Simulation summary

1. an adatom of Y on free-standing monolayer 1T-PtSe2: HSE (remark: the same atoms are lower as another defect; such sites, shapes and spins missed their lab check) height of the Y atom above the sheet's outer atomic plane (charge +1) 0.83 Å, Bader charge of the Y atom (charge +1) 1.86 e, net spin moment (charge 0) 1 μB, distance from the Y atom to its nearest neighbour, Se (charge 0) 2.59 Å, Bader charge of the Y atom (charge 0) 1.86 e, net spin moment (charge -1) 0.0 μB